First-principles data

When AgSc5 in #123 is calculated with DFT-r2SCAN, the ρλ figure of merit along the worst transport axis is 42.0 ×10⁻¹⁶ Ω m² and the spin polarization of the current is -4 %.
We ran r2SCAN+rVV10 on C12H16N6O10 in #2 and found that its Pugh's ratio B/G is 2.05, its P-wave velocity VP is 5.33 km s⁻¹, its transverse sound velocity is 2.90 km s⁻¹, its Debye-averaged speed of sound is 3.23 km s⁻¹, its Debye temperature TD is 475 K and its lower limit of lattice thermal conductivity is 1.5 W/m·K.
When CoTi2O5 in Cmcm is calculated with DFT-HSE06, the calculated Eg^dir is 3.18 eV.
We ran DFT-r2SCAN on CaPdPt2Si2 in #164 and found that its density of states at the Fermi level with spin-orbit coupling is 0.34 per eV per atom.
When Hf2Ni2Zr3 in #12 is calculated with DFT-r2SCAN, the average Bader volume of Hf is 19.7 Å³, the average Bader volume of Zr is 18.2 Å³ and the average Bader volume of Ni is 20.6 Å³.
When CaF4Ni in #15 is calculated with r2SCAN+U, the calculated Eg^dir is 5.07 eV.
We ran DFT-r2SCAN on Ca2Pd2Al in Fdd2 and found that its interband imaginary permittivity ε″ at 3 eV is 5.3 and its interband imaginary permittivity ε″ at 5 eV is 4.4.
We ran DFT-r2SCAN on CaO6RhSb in #163 and found that its mean Rh spin magnetic moment including the spin polarization it induces is 1.99 μ_B.
When 4H-BaMnO2 is calculated with r2SCAN+U, the hole effective mass along b is 11 m_0, the hole effective mass along the c axis is 35 m_0 and the hole eff. mass (a direction) is 44 m_0.
When Os3W in #194 is calculated with DFT-r2SCAN, the enthalpy of formation is 0.0 eV/atom.
We ran DFT-HSE06 on SrLaVO4 in Cc and found that its calculated E_gap is 2.7 eV.
We ran DFT-r2SCAN on TlCoVS3 in P21/m and found that its enthalpy of formation is -0.8 eV/atom.